First-principles data

We ran HSE06 on monoclinic Ba2CaTaS6 [C2/m] and found that its computed band gap is 0.0 eV.
When orthorhombic MoCo5 [Cmmm] (on the lattice of MoPd5) is calculated with BLYP (remark: doubtful), the magnetic moment is 1.0 μB per atom.
We ran PET-OMat-S (machine-learned potential) on orthorhombic Au3Ag [Pmm2] (at 1.5 GPa) and found that its volume is 18 Å³ per atom.
When Li2AlF5 [P4/mmm] is calculated with WC, the formation energy is -3.0 eV per atom.
When cubic GaAl3N4 [P-43m] (-1.5% biaxial strain in the (111) plane) is calculated with PET-OMAD-S+D3(BJ) (machine-learned potential), the volume is 10 Å³ per atom.
We ran r2SCAN on tetragonal TaNi2Ag [P4/mmm] (on the lattice of VNi2Ag) (remark: doubtful) and found that its mean Fermi velocity is 4.328 10⁵ m/s.
We ran PBEsol on orthorhombic IrAg5 [Cmmm] (remark: without LO-TO splitting) and found that its highest zone-center phonon is 191 cm⁻¹.
We ran MS1 on trigonal Hf6CO2 [P-31m] and found that its density of states within about 0.2 eV of the Fermi level is 0.734 states/eV per atom.
When CoGe2 [Fm-3m] is calculated with optB88-vdW (remark: doubtful), the density of states within about 0.4 eV of the Fermi level is 0.490 states/eV per atom.
When tetragonal Ca3PbS4 [P4/mmm] is calculated with PBEsol (remark: without LO-TO splitting), the highest zone-center phonon is 275 cm⁻¹.
When Nb7Ge [Pm-3] is calculated with BEEF-vdW, the formation energy is -0.1 eV per atom.
When rhombohedral vanadium ditelluride [R3m] is calculated with HSE06 (remark: doubtful), the computed band gap is 0.3 eV.
When tetragonal BaSrTa2O6 [P4/mmm] (+2.4% shear strain between [001] and [110]) is calculated with MACE-MPA-0 (machine-learned potential), the energy relative to the unstrained cell is 1.276 meV/atom and the shear stress is 1.241 GPa.
When orthorhombic KCuS [Cmcm] is calculated with HSE06, the density is 3.390 g/cm³, the mean distance to the nearest neighbour is 2.646 Å and the mean distance from S to its 3 nearest neighbours is 2.313 Å.
When orthorhombic Y2Ir2Cu [Immm] (-3% uniaxial strain along [010]) is calculated with MACE-MPA-0 (machine-learned potential) (remark: without LO-TO splitting), the highest zone-center phonon is 195 cm⁻¹.
We ran PBEsol on tetragonal KMgAgTe2 [I-4m2] and found that its hole mass (harmonic mean over directions) is 0.742 m_e, its shear modulus (Hill average) is 8.89 GPa, its Young's modulus (Hill average) is 23.73 GPa, its elastic constant C11 is 54.50 GPa and its elastic constant C12 is 8.66 GPa.